r2SCAN+rVV10 with HSE06 band edges run on α-GeSe (Pnma), Pd on Ge's site, with the pure elements as reservoirs (remark: not checked against measurements) finished: formation energy with Fermi level in mid gap = 0.58 eV, most stable charge with Fermi level in mid gap = -1 e